Calculations on Sb₃AlN₃As (space group P3m1) with DFT-PBE (remark: doubtful) yield a N(E) within ~0.2 eV of EF of 0.281 states/eV per atom.
Calculations on Mn₂Se₃O₉ (space group P6₃/m) with DFT-r2SCAN yield a largest local spin magnetic moment μ_spin of 3.930 μ_B.
With RPBE, we obtain for Hg5S4Se (space group I-4m2) a volume per atom of 29.4 Å3/atom.
With DFT-PBE, we obtain for SrCu₂N₂ (space group P2/m) a volume per atom of 14.3 Å3/atom.